Calculated properties

Q: What does DFT-r2SCAN give for interstitial diffusion of Cu along the (10-12) twin boundary of WC-type TaN (remark: not checked against measurements)?
A: The migration barrier along [1-210] is 0.51 eV and the migration barrier along [10-1-1] is 4.83 eV.

Task: estimate the r2SCAN+rVV10 result for Al<sub>0.75</sub>Sc<sub>0.25</sub>N:Si with compensating cation vacancies, layered hexagonal with the layers fixed flat, cation-site fractions 6.25% Si and 2.08% vacant (0% biaxial strain relative to the wurtzite phase's (0001) plane, one Al<sub>32</sub>Sc<sub>12</sub>Si<sub>3</sub>N<sub>48</sub> SQS cell).
Answer: ECN of Al 3.5, average length of bonds to Al 1.850 Å, ECN of Sc 4.3, average length of bonds to Sc 2.038 Å, ECN of Si 3.3 and average length of bonds to Si 1.703 Å

Q: What does PBE0-D3(BJ)/SMD//B3LYP-D4 give for HF<sub>2</sub>⁻ attack with Si–N bond breaking at the SiF<sub>2</sub>-NH site of a SiF<sub>2</sub>NH(SiH<sub>2</sub>NH) ring cluster representing silicon nitride in aqueous medium (3 extra explicit H2O, [etchant] = 1 M, associative pathway) (remark: this method missed its lab check)?
A: The G<sub>rel</sub> of the product complex (25 °C, reference: infinitely separated reactants) is -136.0 kJ mol⁻¹.

Task: estimate the DFT-PBEsol result for Pca2₁ Hf<sub>0.5</sub>Zr<sub>0.5</sub>O<sub>2</sub> with 3.12% Sc on cation sites and 1.56% F on anion sites (unstressed, disorder represented by a single Zr<sub>16</sub>Hf<sub>15</sub>ScO<sub>63</sub>F quasirandom cell) (remark: not checked against measurements).
Answer: tr(ε<sub>∞</sub>)/3 5.29

Task: estimate the rev-vdW-DF2 result for CH2CH2OH adsorbed on Ir(111) precovered with 2.9 PF3 per nm² (1.03 nm² cell).
Answer: Bader net charge Q<sub>ads</sub> -0.03 e, adsorption-induced work function change -0.50 eV and largest harmonic frequency of the adsorbed species 3491 cm⁻¹

Q: What does DFT-r2SCAN give for the bound I–vacancy pair, with the vacancy on the Ni site, in cubic Ni<sub>3</sub>Si [Pm-3m, No. 221] (I coordinated by 11 Ni and 1 Si, one Si displaced from its site onto the Ni sublattice, vacancy formation energy included, I referenced to I2 gas and removed Ni to elemental Ni) (remark: not checked against measurements)?
A: The solution energy without ZPE correction is 5.07 eV and the E<sub>sol</sub> (with ZPE) is 5.10 eV.

Q: What does RPBE on rescaled r2SCAN geometries give for an unsupported 1.19-nm-thick nanosheet with (001) faces, made of tetragonal Mo<sub>2</sub>N [I4<sub>1</sub>/amd, No. 141] (18 atomic layers, T = 300 K, current along the more conductive in-plane <100> axis) (remark: not checked against measurements)?
A: The Sharvin conductance per width G<sub>Sh</sub>/W at a Fermi-level offset of -0.2 eV is 12.0 G₀/nm, the Sharvin conductance per width G<sub>Sh</sub>/W at a Fermi-level offset of -0.1 eV is 11.5 G₀/nm, the Sharvin conductance per width G<sub>Sh</sub>/W at a Fermi-level offset of +0.1 eV is 10.4 G₀/nm and the Sharvin conductance per width G<sub>Sh</sub>/W at a Fermi-level offset of +0.2 eV is 11.2 G₀/nm.

Task: estimate the r2SCAN ΔSCF result for the amorphous oxide of In and Ga in the atomic ratio 1:2 (defect-free quenched configuration #3) (remark: such values missed their lab check; a learned potential made the glass).
Answer: mean O 1s − In 3d core-level binding energy difference minus that of crystalline In<sub>2</sub>O<sub>3</sub> 0.24 eV and change in the average O 1s − Ga 2p binding energy difference relative to crystalline β-Ga<sub>2</sub>O<sub>3</sub> -0.30 eV

Task: estimate the rev-vdW-DF2 result for the reaction 5 MoOCl4(g) + 26 SiH3Cl(g) → Mo5Si3(s) + 5 SiCl4(g) + 13 SiCl2(g) + 5 SiO(g) + 39 H2(g) (remark: this method missed its lab check, putting depositions too far uphill).
Answer: reaction energy from total electronic energies 8.16 eV, reaction free energy at 200 °C with each gas at 1 bar -11.38 eV, reaction free energy at 300 °C with each gas at 1 bar -15.01 eV and reaction free energy at 400 °C with each gas at 1 bar -18.67 eV

Task: estimate the ωB97M-V/SMD//B3LYP-D4 result for HF<sub>2</sub>⁻-induced splitting of MoO<sub>2</sub>(OH)-OMoO<sub>2</sub>OH (MoO<sub>3</sub> model cluster) at its Mo–O bond under aqueous conditions (pathway other than the lowest located, new ligand first coordinates at the metal center, 4 additional waters treated explicitly, 1 molar etchant) (remark: this method missed its lab check; the metal has fewer neighbors than in many solids, so may react far more easily than its film; the metal may hold too few waters; ωB97M-V's barriers on metals are below measured ones; forms with a further bridge, which can be much lower, were left out).
Answer: Gibbs free energy barrier at 25 °C (largest rise from the reactants or any preceding minimum) 28.5 kJ mol⁻¹

Q: What does DFT-r2SCAN give for cleavage along a (100) plane doped with Ti at Mo sites in cubic Mo [Im-3m, No. 229] (2.52 Ti atoms/nm² (1 per 4 primitive surface cells), charge-neutral supercell, cleaved between atomic layers 1.58 Å apart) (remark: not checked against measurements; r2SCAN probably overstates the clean faces' magnetism)?
A: The change in rigid work of separation per Ti atom relative to the pure crystal is -0.42 eV, the critical cleavage stress σ<sub>c</sub> for rigid separation is 42.9 GPa and the relative change in maximum cleavage stress compared with the pristine crystal is 0.1 %.

Q: What does r2SCAN on HSE06 geometries give for the As<sub>Si</sub>–Hf<sub>Si</sub> pair in alpha-quartz SiO<sub>2</sub> [P3<sub>2</sub>21, No. 154] (charge 0, spin 1/2, about C1 symmetry, nucleus: As with 4 O at 1.72 to 1.86 Å, part of the defect and with the most spin) (remark: this charge is never the stable one; the isotropic part lacks core polarization; in a test radical the isotropic part was over 25% off the all-electron value)?
A: The isotropic part of the ⁷⁵As hyperfine interaction is 3895 MHz and the ⁷⁵As anisotropic hyperfine constant b (A∥ = a + 2b) is 99.9 MHz.

Task: estimate the r2SCAN molecular dynamics result for the recoil ejection of GeH from the surface of Si<sub>0.5</sub>Ge<sub>0.5</sub>(100) terminated with OH on the Si and H on the Ge of every mixed Si–Ge dimer, in an alternating arrangement along the row (collective outward-normal kick to GeH, 2 Ge-Ge and 1 Ge-Si surface bonds, Ge 2.09 Å below the highest atom, 1.22 nm² cell, 0 K) (remark: not checked against measurements).
Answer: outward kinetic energy of escaped germanium (estimated, 8.068 eV recoil) 0.61 eV and outward kinetic energy of escaped germanium (estimated, 8.512 eV recoil) 0.81 eV

Task: estimate the DFT-HSE06 result for the N<sub>Ge</sub>–V<sub>Ge</sub> pair in Ge (at the measured lattice, charge 0, spin 1/2, about Cs symmetry, nucleus: Ge with 3 Ge at 2.47 to 2.55 Å, 3.53 Å from the atom with the most spin, mean of 2 alike) (remark: probably depends on the cell's size; sensitive to the k-mesh).
Answer: atomic spin population (Voronoi partitioning) 0.043 electrons, integrated s spin density inside the atomic PAW sphere 0.009 electrons, p-orbital spin population in the atom's PAW sphere 0.013 electrons and N<sub>d</sub>↑ − N<sub>d</sub>↓ in the atom's PAW sphere 0.003 electrons

Q: What does DFT-PBEsol give for the band of the Hf-N stretch of N bonded to two C and Hf (one mode per cell) at the reacting site before the step N-Hf(NH2)(NEtMe)2* + NH3 → N-Hf(NH2)2(NEtMe)* + HNEtMe (earlier: Hf(NEtMe)4 binds at N-H and loses NEtMe as HNEtMe, then NH3 replaces the grafted group's NEtMe with NH2, releasing HNEtMe) on β-Si3N4(0001) with 6.0 NH2 and 6.0 NH per nm² (1.5 nm² cell) (remark: not checked against measurements; less sure, as it couples to atoms that were held; rough, from few k-points)?
A: The IR intensity per cell summed over both in-plane directions is 17 km/mol.

Task: estimate the optB88-vdW//rev-vdW-DF2 result for the decomposition step of surface-bound cyclic CH(CH<sub>3</sub>)CH<sub>2</sub>CH<sub>2</sub>CH<sub>2</sub>CH<sub>2</sub> to cyclic C(CH<sub>3</sub>)CH<sub>2</sub>CH<sub>2</sub>CH<sub>2</sub>CH<sub>2</sub> plus adsorbed H on Hf/N-terminated HfN(100) (remark: not checked against measurements).
Answer: Δ<sub>r</sub>E for separately adsorbed species -0.31 eV

Q: What does LAK ΔSCF on r2SCAN geometries give for a Ga atom (neighbours O at 1.81, 1.81, 1.84 and 1.86 Å; nearest metal Ga at 3.16 Å) in amorphous In-Ga-Zn oxide (In:Ga:Zn = 2:3:1) (defect-free, quenched sample 6) (remark: not checked against measurements; a learned potential made the glass)?
A: The Ga 2p chemical shift in binding energy, referenced to the average of all Ga sites in the defect-free film is 0.12 eV.

Task: estimate the ωB97X-D3(BJ) result for the gas-phase protolysis MoBr4 + N2H4 → Mo(NH2NH)Br3 + HBr.
Answer: Mo–N internuclear separation for the new bond in the first-listed product 1.91 Å, Mayer bond index for the Mo-N bond formed in the first product 1.48, Hirshfeld atomic charge of molybdenum in product 1 0.53 e, H–Br internuclear separation for the new bond in the second-listed product 1.42 Å and Mayer bond order of the second product's new hydrogen–bromine bond 0.99

Q: What does DFT-PBEsol give for a Br<sub>O</sub> center in beta-Ga<sub>2</sub>O<sub>3</sub> (+1 charged defect at the 3-coordinated O site linking two Ga-centered octahedra)?
A: The distance between Br and its nearest Ga neighbour is 2.41 Å, the spring constant for stretching between bromine and the closest gallium atom is 5.1 eV/Å², the bromine–gallium separation for the 2nd to 3rd closest neighbouring gallium atoms is 2.45 Å and the Br–Ga stretching force constant for the 2nd to 3rd nearest Ga atoms is 4.6 eV/Å².

Task: estimate the optB86b-vdW on r2SCAN geometries result for Ni impurity in cubic RuSi [Pm-3m, No. 221] (chemical potentials bounded by the elemental phases or spontaneous vacancy formation, competing compounds not considered) (remark: the same calculation in r2SCAN missed its lab check; this route is in doubt).
Answer: activation energy for Ru-vacancy-mediated diffusion at equilibrium under Ru-rich conditions, referenced to the most stable site 5.02 eV and equilibrium activation energy for diffusion by the Ru vacancy mechanism, relative to its most stable site (Si-rich limit) 3.89 eV

Task: estimate the binary-encounter-Bethe (BEB) theory on G0W0 levels//ωB97X-D3(BJ) result for gaseous LaCl2(NEt2) (name: dichloro(diethylamido)lanthanum) (remark: not checked against measurements).
Answer: Maxwellian-averaged ionization rate coefficient at an electron temperature of 2 eV 8.5e-16 m³/s, Maxwellian-averaged ionization rate coefficient at an electron temperature of 3 eV 6.6e-15 m³/s, Maxwellian-averaged ionization rate coefficient at an electron temperature of 5 eV 4.1e-14 m³/s and Maxwellian-averaged ionization rate coefficient at an electron temperature of 10 eV 2e-13 m³/s

Task: estimate the ωB97M-V/SMD//B3LYP-D4 result for the aqueous Si–Ge oxidation reaction between H<sub>2</sub>O<sub>2</sub> and the Si(GeH<sub>3</sub>)(SiH<sub>3</sub>)(OH)–GeH<sub>3</sub> molecular cluster model of SiGe (multistep oxidation in 1 M etchant with 3 extra explicit solvent waters) (remark: this method missed its lab check; in ωB97M-V/SMD it lies below a neighboring minimum, so is no barrier from that side).
Answer: G(TS1) − G(separated reactants) for Si–O bond formation with H transfer at 25 °C 71.7 kJ mol⁻¹

Task: estimate the ωB97M-V/SMD//B3LYP-D4 result for Si–O bond scission in SiF<sub>3</sub>-OSi(OH)<sub>3</sub>, a molecular model of SiO<sub>2</sub>, via acidic hydrolysis with H<sub>3</sub>O⁺ in water (4 extra explicit H2O, [etchant] = 1 M, associative pathway) (remark: this method missed its lab check; probably too high, as the hydronium must stay beside the bond).
Answer: G(TS4) − G(separated reactants) for Si-O cleavage at 25 °C 48.1 kJ mol⁻¹ and G<sub>rel</sub> of the product complex (25 °C, reference: infinitely separated reactants) 36.0 kJ mol⁻¹

Q: What does DFT-r2SCAN give for an O atom (bonded to 1 Ga and 3 Zn; 2.39 Å from the defect) at interstitial H (charge -1; as H on metal; nearest metals Ga at 1.7 Å, Ga at 1.8 Å, Zn at 2.7 Å, Zn at 3.0 Å and Ga at 3.1 Å) in amorphous oxide of Ga and Zn in the atomic ratio 2:1 (remark: such values missed their lab check; a learned potential made the glass; usually not the lowest form at this charge)?
A: The electric quadrupole coupling constant C_Q of the O-17 nucleus is 2.05 MHz and the EFG asymmetry parameter η is 0.18.